Calculated properties

TaBe (space group Cmcm), (001) surface / GGA-PBEsol / surface energy per unit area 3.09 J m-2
Tl₂CdBr₂Cl₂(110) slab (space group Ama2) / r2SCAN+rVV10 / surface energy per unit area 0.25 J m-2
Bi2Mg4O9 (space group P-3c1), (10-10) surface / r2SCAN+rVV10 / surface energy per unit area 1.54 J m-2
LiBiS₂(21-34) slab (space group R-3m) / r2SCAN+rVV10 / surface energy per unit area 0.51 J m-2
MgZn₂S₃(110) slab (space group Cmc2₁) / r²SCAN / surface energy per unit area 0.53 J m-2
Pt₅Ge(110) slab (space group C2/m) / r²SCAN / surface energy per unit area 1.52 J m-2
Sc₆O₅(131) slab (space group C2/m) / r²SCAN / surface energy per unit area 1.07 J m-2
Cs2KSbBr6 (space group Fm-3m), (331) surface / r2SCAN+rVV10 / surface energy per unit area 0.24 J m-2
AlTi₈Nb₈Sb₇O₄₈(110) slab (space group P1) / r²SCAN / surface energy per unit area 0.87 J m-2
Sc₅Pd₃(104) slab (space group P4/mmm) / r²SCAN / surface energy per unit area 1.24 J m-2
Na₂Sc₃Te₆(001) slab (space group C2/m) / r2SCAN+rVV10 / surface energy per unit area 0.36 J m-2
cubic CaTiO3 (space group Pm-3m), (001) surface / r²SCAN / surface energy per unit area 1.17 J m-2